Calculations on Rb2U3OsO12 (C2/m) with DFT-r2SCAN yield a magnitude of the spin contribution to the osmium magnetic moment in the presence of SOC of 1.20 Bohr magnetons.

With DFT-r2SCAN, we obtain for Sr2FePt4Ge3 (strontium iron platinum germanide) (P-4m2, no. 115) a magnitude of the spin contribution to the iron magnetic moment in the presence of SOC of 3.24 Bohr magnetons.

With r²SCAN+rVV10, we obtain for Cs3U3SnS8 (cesium uranium tin sulfide) (R-3m, no. 166) a magnitude of the spin contribution to the uranium magnetic moment in the presence of SOC of 2.02 Bohr magnetons and a net spin magnetic moment including spin–orbit interaction of 6.65 μB per formula unit.

Calculations on AgPbPuO5 (C2/c) with r²SCAN+U yield a magnitude of the spin contribution to the plutonium magnetic moment in the presence of SOC of 1.04 Bohr magnetons.

With r²SCAN+U, we obtain for MnPaO3 (manganese protactinium oxide) (R-3c, no. 167) a magnitude of the spin contribution to the manganese magnetic moment in the presence of SOC of 3.97 Bohr magnetons, a magnitude of the spin contribution to the protactinium magnetic moment in the presence of SOC of 0.66 Bohr magnetons and a net spin magnetic moment including spin–orbit interaction of 4.05 μB per formula unit.

With DFT-r2SCAN, we obtain for Sc2CoPtC (scandium cobalt platinum carbide) (P4/mmm, no. 123) a magnitude of the spin contribution to the cobalt magnetic moment in the presence of SOC of 1.32 Bohr magnetons and a net spin magnetic moment including spin–orbit interaction of 1.32 μB per formula unit.

Calculations on RbPu(CO3)2 (C2/c, no. 15) with r²SCAN+U yield a magnitude of the spin contribution to the plutonium magnetic moment in the presence of SOC of 4.31 Bohr magnetons.

With r²SCAN+U, we obtain for FrCuVF6 (francium copper vanadium fluoride) (Imma, no. 74) a magnitude of the spin contribution to the copper magnetic moment in the presence of SOC of 0.75 Bohr magnetons, a magnitude of the spin contribution to the vanadium magnetic moment in the presence of SOC of 1.51 Bohr magnetons and a net spin magnetic moment including spin–orbit interaction of 2.00 μB per formula unit.

Calculations on intermetallic HfRh2Pt8 (C2/m, no. 12) with DFT-r2SCAN yield a magnitude of the spin contribution to the rhodium magnetic moment in the presence of SOC of 0.45 Bohr magnetons, a magnitude of the spin contribution to the platinum magnetic moment in the presence of SOC of 0.11 Bohr magnetons and a net spin magnetic moment including spin–orbit interaction of 1.65 μB per formula unit.

Calculations on Na2Sc2PaSe6 (sodium scandium protactinium selenide) (C2/m, no. 12) with r²SCAN+rVV10 yield a magnitude of the spin contribution to the protactinium magnetic moment in the presence of SOC of 0.85 Bohr magnetons and a net spin magnetic moment including spin–orbit interaction of 0.93 μB per formula unit.

With r²SCAN+rVV10, we obtain for Fe4Te3S (P4mm, no. 99) a magnitude of the spin contribution to the iron magnetic moment in the presence of SOC of 2.99 Bohr magnetons.

With DFT-r2SCAN, we obtain for Li3Sc2NpS6 (C2/m) a magnitude of the spin contribution to the neptunium magnetic moment in the presence of SOC of 3.38 Bohr magnetons.

With DFT-r2SCAN, we obtain for U2SnN2 (uranium tin nitride) (I4/mmm, no. 139) a magnitude of the spin contribution to the uranium magnetic moment in the presence of SOC of 1.22 Bohr magnetons, a magnitude of the spin contribution to the tin magnetic moment in the presence of SOC of 0.13 Bohr magnetons and a net spin magnetic moment including spin–orbit interaction of 2.82 μB per formula unit.

With r²SCAN+rVV10, we obtain for Cs4ThNp3Se8 (R-3m) a magnitude of the spin contribution to the neptunium magnetic moment in the presence of SOC of 3.65 Bohr magnetons and a net spin magnetic moment including spin–orbit interaction of 12.49 μB per formula unit.

With r²SCAN+U, we obtain for CaNiPtO4 (calcium nickel platinum oxide) (Imma, no. 74) a magnitude of the spin contribution to the nickel magnetic moment in the presence of SOC of 1.69 Bohr magnetons.

Calculations on Ca2CoNpO6 (P21/c) with r²SCAN+U yield a magnitude of the spin contribution to the cobalt magnetic moment in the presence of SOC of 2.58 Bohr magnetons, a magnitude of the spin contribution to the neptunium magnetic moment in the presence of SOC of 1.04 Bohr magnetons and a net spin magnetic moment including spin–orbit interaction of 3.95 μB per formula unit.

With DFT-r2SCAN, we obtain for intermetallic TaV2Mo (P4/mmm, no. 123) a magnitude of the spin contribution to the vanadium magnetic moment in the presence of SOC of 0.41 Bohr magnetons.

With DFT-r2SCAN, we obtain for GdBi2AuO6 (P2/m) a magnitude of the spin contribution to the gadolinium magnetic moment in the presence of SOC of 6.87 Bohr magnetons.

Calculations on Na3Tl3PuI8 (sodium thallium plutonium iodide) (R-3m, no. 166) with r²SCAN+U yield a magnitude of the spin contribution to the plutonium magnetic moment in the presence of SOC of 5.50 Bohr magnetons and a net spin magnetic moment including spin–orbit interaction of 5.85 μB per formula unit.

With r²SCAN+rVV10, we obtain for Cs4U3PuS8 (cesium uranium plutonium sulfide) (R-3m, no. 166) a magnitude of the spin contribution to the uranium magnetic moment in the presence of SOC of 2.32 Bohr magnetons, a magnitude of the spin contribution to the plutonium magnetic moment in the presence of SOC of 4.66 Bohr magnetons and a net spin magnetic moment including spin–orbit interaction of 7.71 μB per formula unit.

Calculations on LiHgNpCl6 (lithium mercury neptunium chloride) (P312, no. 149) with r²SCAN+rVV10 yield a magnitude of the spin contribution to the neptunium magnetic moment in the presence of SOC of 3.44 Bohr magnetons.

With r²SCAN+rVV10, we obtain for Bi4MnSe7 (bismuth manganese selenide) (C2/m, no. 12) a magnitude of the spin contribution to the manganese magnetic moment in the presence of SOC of 4.32 Bohr magnetons.

Calculations on Cs3NaPu2Br9 (cesium sodium plutonium bromide) (P-3m1, no. 164) with r²SCAN+rVV10 yield a magnitude of the spin contribution to the plutonium magnetic moment in the presence of SOC of 4.97 Bohr magnetons and a net spin magnetic moment including spin–orbit interaction of 10.72 μB per formula unit.

With DFT-r2SCAN, we obtain for MnAm6Si2S14 (P3, no. 143) a magnitude of the spin contribution to the manganese magnetic moment in the presence of SOC of 3.80 Bohr magnetons, a magnitude of the spin contribution to the americium magnetic moment in the presence of SOC of 5.77 Bohr magnetons and a net spin magnetic moment including spin–orbit interaction of 40.05 μB per formula unit.

Calculations on Gd6IrO12 (gadolinium iridium oxide) (R-3, no. 148) with DFT-r2SCAN yield a magnitude of the spin contribution to the gadolinium magnetic moment in the presence of SOC of 6.80 Bohr magnetons and a magnitude of the spin contribution to the iridium magnetic moment in the presence of SOC of 1.14 Bohr magnetons.

With r²SCAN+rVV10, we obtain for NaPu3Cl8 (sodium plutonium chloride) (R-3m, no. 166) a magnitude of the spin contribution to the plutonium magnetic moment in the presence of SOC of 5.15 Bohr magnetons and a net spin magnetic moment including spin–orbit interaction of 16.60 μB per formula unit.

With DFT-r2SCAN, we obtain for ScAm6O12 (scandium americium oxide) (R-3, no. 148) a magnitude of the spin contribution to the americium magnetic moment in the presence of SOC of 4.82 Bohr magnetons and a net spin magnetic moment including spin–orbit interaction of 32.02 μB per formula unit.

Calculations on K2RaIrO4 (potassium radium iridium oxide) (I-4m2, no. 119) with DFT-r2SCAN yield a magnitude of the spin contribution to the iridium magnetic moment in the presence of SOC of 1.11 Bohr magnetons and a magnitude of the spin contribution to the oxygen magnetic moment in the presence of SOC of 0.26 Bohr magnetons.

With DFT-r2SCAN, we obtain for intermetallic YMnAu4 (P4/mmm, no. 123) a magnitude of the spin contribution to the manganese magnetic moment in the presence of SOC of 4.26 Bohr magnetons.

With r²SCAN+U, we obtain for TlNpSnBr6 (thallium neptunium tin bromide) (P-31c, no. 163) a magnitude of the spin contribution to the neptunium magnetic moment in the presence of SOC of 3.65 Bohr magnetons and a net spin magnetic moment including spin–orbit interaction of 3.88 μB per formula unit.

Calculations on intermetallic TiMnPt6 (P4/mmm, no. 123) with DFT-r2SCAN yield a magnitude of the spin contribution to the manganese magnetic moment in the presence of SOC of 4.16 Bohr magnetons, a magnitude of the spin contribution to the platinum magnetic moment in the presence of SOC of 0.15 Bohr magnetons and a net spin magnetic moment including spin–orbit interaction of 5.00 μB per formula unit.

With r²SCAN+U, we obtain for Ac2CuO4 (actinium copper oxide) (I4/mmm, no. 139) a magnitude of the spin contribution to the copper magnetic moment in the presence of SOC of 0.60 Bohr magnetons.